Computed values

DFT (PBEsol) predicts that WMoRuCo5 [C2] has a V/N of 11.6 Å³ per atom.